Calculated properties

HSE06 hybrid DFT run on hexagonal La₂O₃, Ni incorporated on the La sublattice, charge -2, spin 1/2, about C1 symmetry, nucleus: La with 7 O at 2.37 to 2.72 Å and 1 Ni at 3.02 Å, 3.02 Å from the atom with the most spin (remark: hardly checked against measurements for such a metal; the isotropic part lacks core polarization) finished: isotropic hyperfine constant a_iso of ¹³⁹La = -5.76 MHz, lanthanum-139 axial hyperfine parameter b (with A∥ = a + 2b) = -0.66 MHz